Computed values

reaction 4 TiAl(s) + AlCl3(g) → 5/2 TiAl2(s) + 3/2 TiCl2(s)
functional: r2SCAN+rVV10//rev-vdW-DF2
remark: this method missed its lab check, putting depositions too far uphill
electronic energy change of the reaction, ΔE: -2.38 eV
reaction Gibbs energy at 200 °C with all gaseous species at partial pressures of 1 bar: -1.20 eV
reaction Gibbs energy at 300 °C with all gaseous species at partial pressures of 1 bar: -0.97 eV
reaction Gibbs energy at 400 °C with all gaseous species at partial pressures of 1 bar: -0.75 eV

gaseous CoBr(CO)3⁺, doublet, cation of: bromotricarbonylcobalt
functional: ωB97X-D3(BJ)
remark: a ground state's spin is unsure
zero-point vibrational energy: 0.708 eV
lowest harmonic vibrational wavenumber: 56 cm^-1
ω_max (harmonic): 2338 cm^-1

CH3CHC(O)CHC + O → CH3CC(O)CHC + OH reaction with all species adsorbed on Ru(0001)
functional: RPBE//rev-vdW-DF2
remark: not checked against measurements
reaction energy relative to isolated adsorbed species, without coadsorbate interactions: 0.75 eV

180° (100) wall between ferroelectric domains of Pca21 orthorhombic ZrO2, with the tetragonal pattern kept and the polar layers in register, strained across the polar axis by +3% along a and 0% along b
functional: HSE06 on r2SCAN+rVV10 geometries
remark: not checked against measurements
calculated band gap (of a single domain, on the supercell's k-mesh): 5.47 eV
calculated band gap (with the walls, on the supercell's k-mesh): 5.52 eV
valence-band edge shift with respect to the single domain: -0.01 eV
CBM shift with respect to the single domain: 0.04 eV

bare AlN(10-10), recoil ejection of Al from the surface, kick along the outward normal to the Al atom, which has 3 Al-N bonds to the surface and lies 0.21 Å below the highest atom, 0.93 nm² cell at 0 K, one trajectory after a recoil of 13.92 eV
functional: r2SCAN molecular dynamics
normal translational energy En of Al at time 54.19 fs: 2.37 eV
normal translational energy En of Al at time 67.59 fs: 1.64 eV
normal translational energy En of Al at time 83.06 fs: 1.18 eV

amorphous In-Zn oxide (In:Zn = 1:5), H atom (of a hydroxyl; nearest O at 0.972 and 2.23 Å; its O has Zn at 1.98 Å (which has 3 O), Zn at 2.06 Å (5 O), In at 2.27 Å (7 O)) at interstitial H (charge -1; as a hydroxyl; nearest metals Zn at 2.4 Å, Zn at 2.5 Å, Zn at 2.5 Å, Zn at 2.5 Å and Zn at 2.6 Å)
functional: LAK on r2SCAN geometries
remark: such values missed their lab check, which had only other elements; a learned potential made the glass; it may ionize in a larger cell; metals trap two of the electrons, and in HSE06 such forms are almost never as stable as charge +1
²H quadrupole coupling constant C_Q: 0.279 MHz
electric-field-gradient (EFG) asymmetry η: 0.02

bare (001) face of TiSi2 in the C54 structure (Strukturbericht notation), reaction MoO2Cl2 → MoO2Cl* + Cl* at a full inhibitor layer of trimethoxy(propyl)silane (bound by Si(nPr)(OMe)3 → SiC5H13O2* + CH3O*; 1.3 per nm²), less one molecule per cell,, 1.57 nm² cell, gas at 10 Pa
functional: transition-state theory on r2SCAN+rVV10
remark: not checked against measurements; an upper limit; other bonds change too; the inhibitors move aside, over an unknown barrier; the slab has a lower form; with estimated vibrations
log10 of the site-normalized net reaction rate in s⁻¹ at 250 °C, with competing channels neglected: 4.2
log10 of the site-normalized net reaction rate in s⁻¹ at 400 °C, with competing channels neglected: 4.2
log10 of the site-normalized net reaction rate in s⁻¹ at 550 °C, with competing channels neglected: 4.1

capture of a free electron by vapor-phase Si(SiH3)F with dissociation to SiF⁻ + SiH3
functional: r2SCAN-D4//ωB97X-D3(BJ)
remark: not checked against measurements
0 K thermochemical threshold energy: 1.21 eV

α-quartz silica, P–C defect pair (P(Si)–C(O)), charge 0, spin 1/2, about C1 symmetry
functional: r2SCAN on HSE06 geometries
summed spin population Σρ(C): 0.78 electrons
summed spin population Σρ(O): 0.14 electrons
summed spin population Σρ(P): 0.06 electrons
summed spin population Σρ(Si): 0.02 electrons

B3-type Ga0.75Sc0.25N with Y at 8.33% cation-site occupancy, stress-free, one quasi-random Ga32Sc12Y4N48 cell
functional: r2SCAN+rVV10
remark: not checked against measurements
a-axis lattice constant: 4.645 Å

gas-phase reaction [MnCl2]2 → 2 MnCl2
functional: a collision-limit estimate on ωB97M-V//PBE0-D3(BJ)
remark: not checked against measurements; spin-contaminated; a ground state's spin is unsure
log10(k∞,max/s⁻¹) at 200 °C: 1.6
log10(k∞,max/s⁻¹) at 300 °C: 4.4
log10(k∞,max/s⁻¹) at 400 °C: 6.5

bare Mo(110), C atom (in C2H6Si; bonded to 3 H and Si) of the adsorbed product of the step SiMe3* → SiMe2* + Me* (earlier: SiMe3(NMe2) dissociates at its bond to NMe2), coverage 0.89 per nm²
functional: RPBE ΔSCF on r2SCAN+rVV10 geometries
remark: not checked against measurements; the product may have lower forms
C 1s core-level shift vs. C bound to 3 H and Si in gas-phase DMATMS after adding the work function of the adsorbate-free surface: -1.25 eV

unsupported (101) nanosheet comprising 8 cationic layers of orthorhombic Pca21-HfO2, polar axis c, at +3% biaxial strain, with 1 × (OH⁻ added on the positive face and H⁺ added on the negative face) per 39 Å² cell
functional: r2SCAN+rVV10
remark: not checked against measurements
percent change in the distance between cation planes 1 and 2 with respect to the bulk (counting from the positively polarized surface): -25.5 %
percent change in the distance between cation planes 2 and 3 with respect to the bulk (counting from the positively polarized surface): 10.7 %
percent change in the distance between cation planes 3 and 4 with respect to the bulk (counting from the positively polarized surface): -3.2 %
percent change in the distance between cation planes 4 and 5 with respect to the bulk (counting from the positively polarized surface): 2.1 %
percent change in the distance between cation planes 5 and 6 with respect to the bulk (counting from the positively polarized surface): -2.5 %
percent change in the distance between cation planes 6 and 7 with respect to the bulk (counting from the positively polarized surface): 6.7 %

ferroelectric lithium niobate in R3c, B atom occupying a Li lattice site
functional: DD-RSH-CAM
B–O nearest-neighbour bond length for charge +2: 1.40 Å
displacement of B from the lattice site in charge state +2: 0.70 Å
B–O nearest-neighbour bond length for charge +1: 1.39 Å
displacement of B from the lattice site in charge state +1: 0.67 Å
B–O nearest-neighbour bond length for charge 0: 1.44 Å
displacement of B from the lattice site in charge state 0: 1.91 Å

a-Si3N4 surface bearing 4.3 NH2 groups and 4.3 NH groups per nm², reaction N-H* + MoCl5 → N-MoCl4* + HCl at a full inhibitor layer of HCOOH (bound by HCOOH + NH2* → CHO2* + NH3; 4.3 per nm²), less one molecule per cell,, 1.16 nm² cell, gas at 10 Pa
functional: transition-state theory on rev-vdW-DF2//r2SCAN+rVV10
remark: not checked against measurements; its edge-sharing tetrahedra may be unusually reactive; one patch of a glass that a learned potential made; the slab has a lower form; with estimated vibrations
kB T² d ln k/dT for the reaction from the adsorbed state at 400 °C: 1.30 eV
log10 of the forward rate constant from the adsorbed state (s⁻¹) at 400 °C: 3.5
decadic logarithm of the reverse reaction rate constant, k in s⁻¹, at 400 °C: 5.1
log10 of the reactive sticking probability at 400 °C: -5.7

isolated system of one neutral nitrogen atom and one neutral selenium atom, lowest electronic state found, spin-unrestricted
functional: scalar-relativistic ωB97M-V
remark: unlike r2SCAN's
net number of unpaired electrons at 0.4 Å: 1

amorphous oxide with a metal composition of In:Ga:Zn = 5:1:3, O atom (bonded to 4 In; 3.62 Å from the defect) at an O vacancy holding one H (charge -1; as H on metal; the missing O was bonded to 3 In and 1 Zn; nearest metals In at 1.7 Å, Zn at 2.1 Å, In at 2.5 Å, In at 2.6 Å and In at 3.4 Å)
functional: HSE06 on r2SCAN geometries
remark: such values missed their lab check; a learned potential made the glass; it may ionize in a larger cell; metals trap two of the electrons, and in HSE06 such forms are almost never as stable as charge +1
C_Q(¹⁷O): 1.21 MHz

low-density a-InGaZnO4 (ρ = 4.75 g/cm³), O atom (neighbours Zn at 1.90 Å (which has 4 O), Zn at 1.93 Å (4 O), In at 2.08 Å (4 O)), defect-free, quenched sample 3, 1 eV broadening, energy scale calibrated to ZnO's measured peak
functional: r2SCAN with a full core hole
remark: such values missed their lab check; a learned potential made the glass
O K-edge onset energy (σ = 0.25 Mb): 531.12 eV
O K-edge absorption centroid position in the 528–548 eV window: 538.39 eV
E_peak (O K-edge XAS, peak 1 of 3): 534.3 eV
E_peak (O K-edge XAS, 2nd of 3 peaks): 542.5 eV
hν at O K-edge XAS peak 3 of 3: 547.2 eV

wurtzite SrO, stress-free
functional: r2SCAN+rVV10
remark: not checked against measurements; the wurtzite cell's phonons weren't tested
energy relative to the rock-salt phase: 214.8 meV per formula unit

3C-silicon carbide, Zn atom occupying a C lattice site, charge +1, 3 unpaired electrons
functional: HSE06
remark: its small supercell probably lowers the symmetry; from a small supercell, whose images affect the defect strongly
Zn self-force constant (same in all directions): 15.5 eV/Å²

gas-phase reaction Sn(NEtMe)2 → Sn(NEtMe) + NEtMe
functional: r2SCAN-D4//PBE0-D3(BJ)
remark: not checked against measurements
bond dissociation enthalpy (BDE) at 298 K: 230.0 kJ mol⁻¹

Si2Cl6 adsorbed on Co/Si-terminated CoSi(100)
functional: RPBE//rev-vdW-DF2
remark: the same calculation in rev-vdW-DF2 missed its lab check; some starts fell apart, so it may be short-lived
adsorption energy ΔE_ads (exothermic negative): 0.14 eV
formation energy referenced to gas-phase HCl, SiH4 and H2: -3.87 eV

a free-standing (001) film of 6 cation layers cut from β (C2/m) Ga2O3, indexed on a 12.2 × 3.0 × 5.8 Å cell, 2×1 cell, with 4 HF taken up on each face per 37 Å² cell
functional: one-shot HSE06 on r2SCAN+rVV10 orbitals and geometries
remark: not checked against measurements; some molecules are loosely bound and turn easily; sensitive to the arrangement of H; the k-mesh can miss a band edge
average ionization potential of the two surfaces: 10.34 eV
average electron affinity (EA) of the top and bottom surfaces: 5.92 eV
calculated band gap (counting any surface states): 4.42 eV

Al(C2H5)Cl2* → AlCl2* + C2H5* on Al-terminated θ-CuAl2(001)
functional: rev-vdW-DF2
remark: this method missed its lab check
forward barrier Ea,fwd, referenced to the adsorbed reactant: 0.66 eV
apparent activation barrier, referenced to the gas-phase reactant: -1.04 eV